According to r²SCAN+rVV10//rev-vdW-DF2, the surface reaction CHC(O)CC(O)O* + O* ⟶ CC(O)CC(O)O* + OH* on the Ir(100) slab (remark: not checked against measurements) has a ΔE_rxn (species adsorbed separately) of 0.13 eV. According to rev-vdW-DF2, the band of the O-H stretch of OH bonded to Mo (one mode per cell) at the reacting site after the step O-MoO2Cl* + H2O → O-MoO2(OH)* + HCl (earlier: MoO2Cl2 binds at O-H and loses Cl as HCl) on hydroxylated (-111) surface of monoclinic HfO2 with 2.3 terminal OH/nm² and 2.3 bridging OH/nm² (1.3 nm² cell) (remark: such values missed their lab check in r2SCAN+rVV10; the product may have lower forms) has a harmonic frequency of 3680 cm⁻¹. According to optB86b-vdW, monolayer ZrSSe on monolayer ZrSe2, Se-Zr-S from the bottom, in the stacking halfway between AbC AbC and AbC BcA (sites lettered from the bottom, anions in capitals, strained to a common lattice) (remark: not checked against measurements) has a potential step (top vacuum minus bottom vacuum) of 48.2 mV. According to rev-vdW-DF2, an ordered monolayer of the amine C4H11N (R-NH2 → RNH2*, R = butyl) on wurtzite ZnO, clean (10-10) surface (3.98 molecules per nm², 2 per cell) (remark: this kind of calculation missed its lab check; such changes were mostly too negative) has a vacuum level shift ΔE_vac on coating, excluding band bending of -2.46 eV.